First-principles data

| Crystal | System | Functional | Remark | Result |
|---|---|---|---|---|
| Be+Zr co-substituted GaN in the zinc blende structure (cation site fractions: Be 16.7%, Zr 16.7%) | σ = 0, single SQS configuration, Ga₃₂Be₈Zr₈N₄₈ | DFT-LDA | the same calculation in HSE06 missed its lab check | calculated band gap (counting any defect levels) 2.34 eV |
| reaction CH3OH* → CH3* + OH* on Rh(211) precovered with 1.7 hfac per nm² | 1.78 nm² cell, hfac: hexafluoroacetylacetonate | harmonic transition-state theory on RPBE//rev-vdW-DF2 | the layer has a lower arrangement that the search missed; the search may have missed a lower arrangement of the layer | log10 of the forward rate constant in s⁻¹ (200 °C) -2.3; log10 of the forward rate constant in s⁻¹ (300 °C) 0.5; log10 of the forward rate constant in s⁻¹ (400 °C) 2.4; log10 of the backward rate constant in s⁻¹ (300 °C, per site at unit coverages) -5.6 |